First-principles data

GGA-PBEsol gives the MAX-phase GaV₂C (101̄0) surface (5.0 Å film) a γ_surf of 2.99 J/m2.
PET-OMat-S (machine-learned potential) predicts that the hexagonal Sn₂V (0001) surface [P6₄22, #181] (12.1 Å film) has a γ_surf of 0.68 J/m2.
HSE gives the orthorhombic magnesium orthogermanate (010) surface [Pbam, #55] (18.0 Å film) a γ_surf of 1.34 J/m2.
GGA-PBEsol gives the (101) surface of Pt5Zn4Ga [P4/mmm] (11.2 Å film) a γ_surf of 1.78 J/m2.
GGA-PBEsol predicts that the hexagonal Sc₂S (101̄0) surface [P6₃/mmc, #194] (11.9 Å film) has a γ_surf of 1.39 J/m2.
MACE-MPA-0 (machine-learned potential) gives the hexagonal AlCrZrC (112̄0) surface [P6̄m2, #187] (7.7 Å film) a γ_surf of 1.77 J/m2.
PET-OMat-S (machine-learned potential) gives the (110) surface of CaLa2Ni4Ga2 [C2/m] (7.6 Å film) a γ_surf of 1.05 J/m2.
HISS predicts that the (001) surface of BaPt4B4 [I4/m] (3.5 Å film) (remark: doubtful: it includes the strain energy of another functional's geometry) has a γ_surf of 1.11 J/m2.
GGA-PBEsol gives the tetragonal Cu₂USi₂ (100) surface [I4/mmm, #139] (7.8 Å film) a γ_surf of 2.09 J/m2.
GGA-PBEsol gives the (11-20) surface of Ni2AgCuAl6 [P3m1] (8.2 Å film) a γ_surf of 1.40 J/m2.
HSE12s gives the tetragonal AuRbS₂ (101) surface [P4/mbm, #127] (14.5 Å film) (remark: doubtful: it includes the strain energy of another functional's geometry) a γ_surf of 0.53 J/m2.
HISS+SOC gives the h-RuScSi (101̄0) surface (17.8 Å film) (remark: doubtful: it includes the strain energy of another functional's geometry) a γ_surf of 2.54 J/m2.
HISS+SOC predicts that the monoclinic AgPdF₄ (001) surface [P2₁/c, #14] (5.6 Å film) (remark: doubtful: it includes the strain energy of another functional's geometry) has a γ_surf of 0.40 J/m2.
r²SCAN gives the trigonal Sn₂InTe₃ (112̄0) surface [P3̄m1, #164] (6.6 Å film) a γ_surf of 0.35 J/m2.
GGA-PBEsol predicts that the (010) surface of La2InGe [Amm2] (9.2 Å film) has a γ_surf of 1.11 J/m2.
GGA-PBEsol predicts that the (100) surface of U2Pt2In [P4/mbm] (3.8 Å film) (remark: not the ground state) has a γ_surf of 1.72 J/m2.
vdW-DF3-opt2 gives the (100) surface of MgPb2SSe2 [Imm2] (6.1 Å film) (remark: doubtful: it includes the strain energy of another functional's geometry) a γ_surf of 0.81 J/m2.
r²SCAN predicts that the tetragonal Ni₄Co (110) surface [I4/m, #87] (11.6 Å film) has a γ_surf of 2.68 J/m2.
r²SCAN predicts that the (110) surface of Pt3Sb2 [Ibam] (11.1 Å film) has a γ_surf of 1.38 J/m2.
GGA-PBEsol gives the (010) surface of MgCd3S2Te2 [Cm] (6.5 Å film) a γ_surf of 0.38 J/m2.
r2SCAN+rVV10 predicts that the hexagonal InAuHf (112̄0) surface [P6̄m2, #187] (9.3 Å film) has a γ_surf of 1.52 J/m2.
N12 gives the (110) surface of Ag4CuAl3 [P2/m] (12.3 Å film) (remark: doubtful: it includes the strain energy of another functional's geometry) a γ_surf of 0.98 J/m2.
HSE predicts that the tetragonal SnAg₅Mg₄ (110) surface [P4/mmm, #123] (7.2 Å film) (remark: doubtful: it includes the strain energy of another functional's geometry) has a γ_surf of 0.70 J/m2.
MACE-MPA-0 (machine-learned potential) predicts that the tetragonal Cu₅Mo (110) surface [P4/mmm, #123] (7.2 Å film) has a γ_surf of 1.58 J/m2.
GGA-PBEsol gives the orthorhombic HgCd₂SSe₂ (110) surface [Cmc2₁, #36] (12.8 Å film) a γ_surf of 0.25 J/m2.
Buckingham (force field) gives the (110) facet of anatase (titanium dioxide) (4.0 Å film) a γ_surf of 2.25 J/m2. In the lab, TiO2 (anatase, I41/amd) shows a mean surface energy of 0.74 J/m² (anhydrous surface).
DFT-LDA predicts that the (010) surface of Bi2S2Se [Immm] (5.5 Å film) (remark: doubtful: it includes the strain energy of another functional's geometry) has a γ_surf of 0.22 J/m2.
HSE gives the tetragonal GaNi₂La₂ (100) surface [P4/mbm, #127] (10.8 Å film) (remark: doubtful: it includes the strain energy of another functional's geometry) a γ_surf of 1.12 J/m2.
HSE gives the (10-10) surface of ScV2B6 [P6/mmm] (18.1 Å film) (remark: doubtful: it includes the strain energy of another functional's geometry) a γ_surf of 4.17 J/m2.
HSE gives the tetragonal Rh₅HfY₄ (110) surface [P4/mmm, #123] (4.7 Å film) (remark: doubtful: it includes the strain energy of another functional's geometry) a γ_surf of 1.28 J/m2.
HSE gives the cubic FeLaF₆ (001) surface [Fm3̄m, #225] (12.8 Å film) a γ_surf of 0.51 J/m2.
r²SCAN predicts that the (100) surface of Zr4Ag3 [I4/mmm] (5.0 Å film) has a γ_surf of 1.75 J/m2.